Simulation summary

Formula & Method & Remark & Hole barrier from the lower sheet into the upper [eV] \\
\hline
monolayer MoO3 stacked on monolayer GaSe & r2SCAN+rVV10 with HSE06 band edges & unreliable, as it has next to no gap; this method failed a lab check: barrier for holes & 2.37 \\